Task: estimate the DFT (r2SCAN) result for InCd2AgS4 [Pmn2_1].
Answer: density 4.77 g/cm³, energy above competing phases 1 meV/atom and cohesive energy 3.10 eV/atom

Q: What does DFT-PBEsol give for HfTiTc [I4mm]?
A: The magnetic moment is 0.00 μB per atom.